DFT results

## amorphous InGaZnO4 of low density (4.75 g/cm³), O atom (neighbours Ga at 1.84 Å (which has 3 O), Ga at 1.88 Å (4 O), Zn at 2.17 Å (5 O); 2.23 Å from the defect) at an O vacancy with one H 3.6 Å away (charge 0; as H on metal; the missing O was bonded to 1 In, 2 Ga and 1 Zn; the metals nearest to the vacant site are Ga at 1.8 Å, Zn at 2.7 Å, Ga at 3.0 Å, Ga at 3.4 Å and Ga at 3.7 Å)
r2SCAN results
remark: a learned potential made the glass; this form is never the stable one in HSE06
net s spin on the atom (in its PAW sphere): 0.011 electrons
net p spin on the atom (in its PAW sphere): 0.087 electrons